We ran ωB97X-D3(BJ) on gaseous TaS (name: tantalum monosulfide) (remark: a ground state's spin is unsure) and found that its Ta–S interatomic distance is 2.099 Å.